Computed values

ALD surface step H2* + O* → OH* + H* on Ru(10-15) with 8.9 nm⁻² of preadsorbed O, simulation cell of 1.35 nm² in the surface plane | rev-vdW-DF2 (remark: the layer rearranges into a higher form than its reference, and a lower one may exist; the search may have missed a lower arrangement of the layer) | breaking H–H bond length in the transition state 1.05 angstrom | H-O separation at the saddle point for the nascent bond 1.26 angstrom | abs(ν_imag) at the TS, rigid slab 1230 cm-1 | Bader charge on the adsorbate in the transition state (net) -0.73 e | ΔZPE‡ (forward) -0.06 eV